First-principles data

We ran PBEsol on Ag2AlGaSe4 (space group Pc) and found that its electron effective mass m* is 0.09 m0.

We ran TPSS on PbSnSSe (space group P21/m, No. 11) (remark: doubtful) and found that its electron effective mass m* is 0.15 m0.

When InGa3Al2P6 (space group C2, No. 5) is calculated with PBEsol+D3(BJ) (remark: doubtful), the electron effective mass m* is 0.19 m0.

We ran vdW-DF-cx on GeScGaTe4 (space group I-4, No. 82) and found that its electron effective mass m* is 0.46 m0.